a rearranged form of amorphous Al2O3 with F, after adsorbing 3.6 HF per nm² (1.11 nm² cell) was studied in r²SCAN+rVV10 (remark: a rebuilt layer, which a real surface needn't reach; one patch of a glass that a learned potential made), where its HOMO level of the slab's upper half relative to vacuum equals -8.38 eV and its E_CBM − E_vac for the slab's top half equals -2.93 eV.

Within r²SCAN+rVV10, hydroxylated monoclinic HfO₂(-111) (2.3 terminal OH nm⁻², 2.3 bridging OH nm⁻²) (in-plane supercell area: 1.31 nm2) is found to have a HOMO level of the slab's upper half relative to vacuum of -7.01 eV and an E_CBM − E_vac for the slab's top half of -2.14 eV.